DFT results

According to RPBE on r2SCAN+rVV10 geometries, a ferroelectric o-phase (Pca21) Hf₀.₅Zr₀.₅O₂ (001) layer between two grounded Ti-terminated TiN (111) contacts (8 cation planes thick, ordered alloy, rock-salt TiN strained to fit the film, abrupt single-domain model, polarization counted from cubic fluorite, with 1/2 O removed and 1/2 F added for each outermost cation at its top interface, at the bottom electrode) (remark: the same calculation in r2SCAN+rVV10 missed its lab check; includes any change in the interface's bonding) has a ΔφBn on switching P from pointing toward the electrode to pointing away from it of 0.45 eV.